When Cd2OS (I-42d) is calculated with Boltzmann equation in r2SCAN, the share of the lattice thermal conductivity that is tunnelling between modes at 300 K by the Boltzmann equation in r2SCAN is 2.47 %, the ratio of the best direction's lattice thermal conductivity to the worst's at 300 K by the Boltzmann equation in r2SCAN is 1.09, the lattice thermal conductivity in its worst direction at 300 K by the Boltzmann equation in r2SCAN is 4.96 W/(m K), the mean width of the phonons, as a share of their frequency, at 300 K by the Boltzmann equation in r2SCAN is 1.26 % and the mean lattice thermal conductivity in r2SCAN at 300 K is 5.25 W/(m K).
We ran r²SCAN on the (011) facet of Pd4GeSb (Pnma) and found that its work function is 4.5 eV.